r²SCAN ΔSCF on r²SCAN+rVV10 geometries predicts that a surface Zr atom (bonded to 7 O, and to O of the adsorbate; 1.2 Å below the adsorbate-free surface's top heavy atom) beside intact adsorbed CoCp(CO)2 on hydroxylated monoclinic ZrO2 (-111) facet with 4.5 μ-OH groups per nm² (adsorbate coverage of 0.75 per nm²) (remark: its lab check passed, but had no case like this; less sure for a transition metal in a compound) has an initial-state part of BE(Zr 3d5/2) − BE(substrate Zr 3d5/2) of 0.48 eV.